| Formula | Symmetry | Theory | Calculated band-gap energy [eV] | measured |
|---|---|---|---|---|
| 6R-PbI2 | R-3m | vdW-DF-cx | 2.20 | PbI2 (P-3m1): band gap = 2.3 eV |
| BaMg4SnAs2 | R-3m | vdW-DF-cx | 0.11 | - |
| CeRu5Al4 | R-3m | r²SCAN | 0.00 | - |
| RbAu2Se2 | C2/m | HSE | 1.93 | - |
| Sb4Se3SI4 | Pm | HSE | 1.93 | - |
| YBiCl6 | P21/m | HSE | 4.16 | - |
| NaB2H7 | C2 | HSE | 7.19 | - |
| KNO | P21/c | r2SCANh | 3.79 | - |
| cubic perovskite BaGeO3 | Pm-3m | HSE | 0.88 | - |
| Pb3Zn3WO6(PO4)2 | P321 | DD-r2SCANH with spin-orbit coupling | 5.28 | - |
| fergusonite LuTaO4 | C2/c | GW (G₀W₀@r2SCAN) | 6.34 | - |
| Cs2ZnSiS4 | Imm2 | HSE | 4.24 | - |